Simulation summary

At the r2SCAN on HSE06 geometries level, Cl_O-V_Al in alpha-aluminium oxide (R-3c) (charge -1, spin 1/2, about C1 symmetry, nucleus: Cl with 3 Al at 2.18 to 2.37 Å, part of the defect, 2.63 Å from the atom with the most spin) (remark: the isotropic part lacks core polarization; in a test radical the isotropic part was over 25% off the all-electron value) shows an isotropic ³⁵Cl hyperfine coupling a of 49.3 MHz and an axial ³⁵Cl hyperfine coupling b (A∥ = a + 2b) of 14.5 MHz.
At the DD-PBE0 on HSE06 geometries level, Cl_Si in diamond cubic silicon (Fd-3m) (charge +2, spin 1/2, about C2v symmetry, nucleus: Cl with 2 Si at 2.39 to 2.47 Å, part of the defect, 2.97 Å from the atom with the most spin) (remark: the isotropic part lacks core polarization) shows an isotropic ³⁵Cl hyperfine coupling a of 244 MHz and an axial ³⁵Cl hyperfine coupling b (A∥ = a + 2b) of -0.74 MHz.